Q: What does DFT (r2SCAN) give for Li at the Σ5 (210)[001] symmetric tilt grain boundary in bcc Mo (one solute atom per 0.89 nm²) (remark: this method missed its lab check)?
A: The segregation energy from a substitutional site in bulk Mo (negative if bound) (most stable site) is -0.56 eV.